Computed values

According to ωB97M-V/SMD//B3LYP-D4, the aqueous reaction H3PO4 + Si(OSiH3)4 → Si(OSiH3)3(OP(O)(OH)2) + SiH3(OH) (undissociated molecules at 1 mol/L in pure water, no explicit solvent) (remark: checked against only a few measurements) has a Gibbs energy of reaction at 25 °C of 14.3 kJ/mol and an electronic energy of reaction of -0.6 kJ/mol.
At the ωB97M-V/C-PCM//B3LYP-D4 level, the aqueous reaction HOOCCOOH + Sn(OH)3(OGa(OH)2(H2O)) → Sn(OH)3(OC(O)(C(O)(OH))) + Ga(OH)3(H2O) (undissociated molecules at 1 mol/L in pure water, no explicit solvent) (remark: checked against only a few measurements) shows a Gibbs energy of reaction at 25 °C of 0.0 kJ/mol.
At the ωB97M-V/C-PCM//B3LYP-D4 level, the aq. reaction producing AsH3 + Ga(OH)3(H2O) from H2O + Ga(OH)2(AsH2)(H2O) (undissociated molecules at 1 mol/L in pure water, no explicit solvent) (remark: checked against only a few measurements) shows a Gibbs energy of reaction at 25 °C of -4.3 kJ/mol.
According to DLPNO-CCSD(T)/CBS//B3LYP-D4 plus ωB97M-V/SMD solvation, the aqueous reaction SiF3(OSiH3) + H2O → SiH3(OH) + SiF3(OH) (undissociated molecules at 1 mol/L in pure water, no explicit solvent) (remark: checked against only a few measurements) has a Gibbs energy of reaction at 25 °C of 4.0 kJ/mol.
At the DLPNO-CCSD(T)/CBS//B3LYP-D4 plus ωB97M-V/SMD solvation level, the aq. reaction producing SiF3(NH2) + SiF(NH2)3 from HF + Si(NH2)3(NHSiF3) (undissociated molecules at 1 mol/L in pure water, no explicit solvent) (remark: checked against only a few measurements; the continuum hydrates HF too weakly) shows a Gibbs energy of reaction at 25 °C of -83.6 kJ/mol.
At the ωB97M-V/C-PCM//B3LYP-D4 level, the aqueous reaction HF + SiF2(OH)(OSiH3) → SiH3(OH) + SiF3(OH) (undissociated molecules at 1 mol/L in pure water, no explicit solvent) (remark: checked against only a few measurements) shows a Gibbs energy of reaction at 25 °C of -15.3 kJ/mol.
According to LC-ωPBE-D3(BJ)/SMD//B3LYP-D4, the aqueous reaction H3PO4 + Y(OH)2(OYF(OH)(H2O))(H2O) → YF(OH)(OP(O)(OH)2)(H2O) + Y(OH)3(H2O) (undissociated molecules at 1 mol/L in pure water, no explicit solvent) (remark: checked against only a few measurements) has a Gibbs energy of reaction at 25 °C of -36.4 kJ/mol.
According to ωB97M-V/SMD//B3LYP-D4, the aqueous reaction H2O2 + H14OSi9 (SMILES O[Si]12[SiH2][SiH]3[SiH2][SiH]([SiH2][SiH]1[SiH2]3)[SiH2]2) → H2O + H14O2Si9 (SMILES O[Si]12O[SiH2][SiH]3[SiH2][SiH]([SiH2][SiH]1[SiH2]3)[SiH2]2) (undissociated molecules at 1 mol/L in pure water, no explicit solvent) (remark: checked against only a few measurements) has a Gibbs energy of reaction at 25 °C of -508.2 kJ/mol and an electronic energy of reaction of -525.0 kJ/mol.
According to LC-ωPBE-D3(BJ)/SMD//B3LYP-D4, the aqueous reaction NH2OH + Si(OH)(SiH3)3 → Si(OH)(ONH2)(SiH3)2 + SiH4 (undissociated molecules at 1 mol/L in pure water, no explicit solvent) (remark: checked against only a few measurements) has a Gibbs energy of reaction at 25 °C of -75.7 kJ/mol.
At the r2SCAN-D4/SMD//B3LYP-D4 level, the aq. reaction producing GeH2Cl(GeH3) + GeH3Cl from Cl2 + GeH2(GeH3)2 (undissociated molecules at 1 mol/L in pure water, no explicit solvent) (remark: checked against only a few measurements) shows a Gibbs energy of reaction at 25 °C of -300.2 kJ/mol.
At the PBE0-D3(BJ)/SMD//B3LYP-D4 level, the aq. reaction producing NH2Br + InBrCl2(H2O) from Br2 + InCl2(NH2)(H2O) (undissociated molecules at 1 mol/L in pure water, no explicit solvent) (remark: checked against only a few measurements) shows a Gibbs energy of reaction at 25 °C of -5.6 kJ/mol.
At the LC-ωPBE-D3(BJ)/SMD//B3LYP-D4 level, the aqueous-phase reaction of H2SO4 with Si(OH)3(OSiF3) to form SiF3(OS(O)2(OH)) and Si(OH)4 (undissociated molecules at 1 mol/L in pure water, no explicit solvent) (remark: checked against only a few measurements) shows a Gibbs energy of reaction at 25 °C of 50.3 kJ/mol.